Calculated properties

## RuHfN₂ [Pmma]
PET-OMAD-S (machine-learned potential) results
V/N: 10.5 Å^3/atom

## InNa₃I₆ [R3̄]
r²SCAN+D3(BJ)-ATM results
E_f: -1.32 eV/atom